Calculated properties

1. K$_3$RbPd$_2$H$_4$ in Amm2: DD-RSH-CAM calculated band gap 2.03 eV
2. MgW$_4$AlC$_2$ in P$\bar{6}$m2: HSE06 calculated band gap 0.00 eV
3. Mg$_2$Cd$_3$Se$_2$S$_3$ in Cm: HSE06 (remark: doubtful: it includes the strain energy of another functional's geometry) energy of mixing from Mg2Cd3Se5 and Mg2Cd3S5 in the Cm structure 3.500 meV/atom
4. HgNO2 in P21/c, at 3 GPa: PET-MAD-S 1.6+D3(BJ) (machine-learned potential) lowest optical phonon at the zone centre (negative if imaginary) 28.77 cm⁻¹
5. Pt$_3$Pd$_2$ in P$\bar{3}$m1, at the lattice parameters of Pt$_3$Au$_2$: r2SCAN density of states within about 0.2 eV of the Fermi level 1.853 states/eV per atom
6. Fr2K3Cl5 in C2/m: PBEsol static dielectric constant 5.9
7. LiGaSnS$_4$ in I$\bar{4}$: mBEEF electron effective mass 0.51 m_e
8. In4PAsSb2 in Cm: PBEsol+D3(BJ) calculated band gap 0.00 eV
9. CuNiH$_3$ in Pm$\bar{3}$m: MS1 volume 6.5 Å³/atom
10. TiCuAl$_3$ in P3m1: r2SCAN volume 16.4 Å³/atom
11. ZrAuMg4 in P6/mmm: r²SCAN+SOC volume 19.8 Å³/atom
12. ZnRuGa in Cmcm: HSE06 density of states within about 0.2 eV of the Fermi level 0.294 states/eV per atom
13. Al$_4$P$_2$AsSb in Pmm2: PBEsol+D3(BJ)-ATM+SOC (remark: doubtful) hole mass (harmonic mean over directions) 0.366 m_e
14. Mg4SnSiO8 in I-4: r2SCAN formation energy -2.64 eV/atom
15. CuAg$_2$SbTe$_4$ in Cmmm: HSE06 calculated band gap 0.00 eV
16. Ba2PdGe in Amm2: r2SCAN lattice constant a 4.689 Å, lattice constant b 5.050 Å, lattice constant c 10.97 Å, density 5.801 g/cm³, mean distance to the nearest neighbour 2.909 Å